{"compound": "HfTaGaC", "space_group": "P-3m1", "method": "rev-vdW-DF2", "remark": "doubtful: it includes the strain energy of another functional's geometry", "formation energy from the elements [eV/atom]": -0.69}
{"compound": "As1 Ga1 In3 P3", "space_group": "Amm2", "method": "r2SCAN", "formation energy from the elements [eV/atom]": -0.39}
{"compound": "copper zinc silicon selenide", "space_group": "Pmn21", "method": "HSE06", "formation energy from the elements [eV/atom]": -0.55}
{"compound": "Hf2 Mo3 Pt1", "space_group": "R-3m", "method": "WC", "remark": "doubtful: it includes the strain energy of another functional's geometry", "formation energy from the elements [eV/atom]": -0.35}
{"compound": "Bi1 Ga1 Ge1", "space_group": "R-3m", "method": "LDA", "formation energy from the elements [eV/atom]": 0.12}
{"compound": "Ag1 Au5 Nb1 S8 Ta1", "space_group": "P-4m2", "method": "PET-MAD-S 1.6 (machine-learned potential)", "formation energy from the elements [eV/atom]": -0.44}
{"compound": "Ga2 In2 S2 Se1 Te1", "space_group": "Pm", "method": "PBEsol", "formation energy from the elements [eV/atom]": -0.43}
{"compound": "Co2AgGa2", "space_group": "P-3m1", "method": "PET-OMat-S (machine-learned potential)", "formation energy from the elements [eV/atom]": 0.09}